| formula | system | method | remark | result |
|---|---|---|---|---|
| added carbon atom in amorphous Al$_{60}$Ti$_{40}$ | averaged over the simulated samples, no tunneling contribution | RPBE + harmonic transition-state theory on rescaled r²SCAN geometries and vibrations | not checked against measurements; for H in metallic glasses such barriers are mostly above the measured ones; a learned potential made the glass; may be off by several orders of magnitude | log10 of the diffusivity in m²/s (25 °C) -37.8; log10 of the diffusivity in m²/s (100 °C) -31.5; log10 of the diffusivity in m²/s (400 °C) -20.4 |
| gas-phase reaction of (η5-C5H5)In with CH$_{3}$OH to form In(CH$_{3}$O) and C5H6 | - | transition-state theory with Eckart tunneling on CCSD(T)//ωB97X-D3(BJ) | the same calculation in ωB97M-V missed its lab check on rates; its basis overbinds saddles with such heavy atoms, so the barrier is probably too low | log10 of the rate constant in cm³ molecule⁻¹ s⁻¹ (100 °C, high-pressure limit) -22.9; log10 of the rate constant in cm³ molecule⁻¹ s⁻¹ (200 °C, high-pressure limit) -20.9; log10 of the rate constant in cm³ molecule⁻¹ s⁻¹ (300 °C, high-pressure limit) -19.6; log10 of the rate constant in cm³ molecule⁻¹ s⁻¹ (400 °C, high-pressure limit) -18.6 |